Computed values

An O atom (bonded to 1 In, 1 Ga and 1 Zn; 3.10 Å from the defect) at an O vacancy (charge 0; the missing O was bonded to 2 In and 2 Ga; nearest metals Ga at 1.7 Å, In at 1.8 Å, In at 2.4 Å, Ga at 2.5 Å and In at 3.3 Å) in low-density a-InGaZnO4 (ρ = 5.53 g/cm³) was studied in HSE06 on r²SCAN geometries (remark: such values missed their lab check; a learned potential made the glass), where its quadrupole coupling C_Q of ¹⁷O equals -5.02 MHz.